Y₂Pd₆Sb₃ [P-62m], (10-10) slab, 13.1 Å thick layer | HSE06 (remark: doubtful: the cells may differ in a second way, such as a distortion that only some of them made, so their differences needn't come from the stated change) | work function: 4.05 eV
YPdAuIn [F-43m], (110) slab, 7.2 Å thick layer | vdW-DF3-opt2 | work function: 4.04 eV
Hf₅TiN₅ [C2/m], (100) slab, 14.1 Å thick layer | r2SCAN+SOC | work function: 3.33 eV
Y5RhAu4 [P4/mmm], (110) surface, 7.5 Å film | LDA | work function: 3.08 eV
Zr₅Ru₄Ni [P4/mmm], (110) slab, 4.5 Å thick layer | r2SCAN | work function: 3.92 eV
LaRuIn [P-62m], (10-10) slab, 6.4 Å thick layer | r2SCAN | work function: 2.76 eV
Mn2AuN [R-3m], (11-20) surface, 7.2 Å film | HSE06 (remark: doubtful) | work function: 4.11 eV
ZrTi6Ge4 [R-3m], (0001) surface, 14.0 Å film | r2SCAN+SOC | work function: 4.66 eV